Simulation summary

crystal & space group & system & theory & remark & substitution energy [eV] \\
\hline
ordered Zr$_{0.5}$Ti$_{0.5}$N & R$\bar{3}$m & point defect O$_{N}$ (next to 3 Ti and 3 Zr), 1-in-16 replacement & LDA & - & -1.77 \\
Pt$_{2}$ZrSe$_{6}$ & P$\bar{3}$m1 & point defect As$_{Se}$ (site 2 of 3), 1-in-24 replacement & MACE-MPA-0 (machine-learned potential) & doubtful: it includes the strain energy of another functional's geometry & 0.50 \\
InSc$_{5}$N$_{6}$ & P$\bar{3}$m1 & point defect Sn$_{In}$, 1-in-4 replacement & LDA & doubtful & -0.22 \\
ordered Hf$_{0.25}$Ti$_{1.75}$N & Amm2 & point defect P$_{N}$ (site 1 of 3), 1-in-8 replacement & r2SCAN & - & 2.54 \\
HfReS2Se2 & P-6m2 & Br substituting for Se, under +2.4% of biaxial strain in the (0001) plane (on the ordered crystal's own axes), 1 in 8 & MACE-MPA-0 (machine-learned potential) & doubtful: it includes the strain energy of another functional's geometry & -0.62 \\
AlB$_{3}$P$_{2}$As$_{2}$ & R3m & point defect Ge$_{As}$ (3-fold site), 1-in-8 replacement & LDA & - & 0.53 \\
NbMoN2 & P3m1 & Zr substituting for Nb (site 2 of 2), 1 in 8 & r2SCAN & - & -0.75 \\
AlW$_{2}$Si$_{3}$ & P4mm & point defect Sn$_{Si}$ (next to 4 Al, 1 Si and 5 W), 1-in-12 replacement & PET-MAD-S 1.6 (machine-learned potential) & - & 1.87 \\